ZrPtSi2 [Pmc21], (010) surface, 6.9 Å film
functional: DFT (PBEsol)
surface energy σ: 2.50 J/m²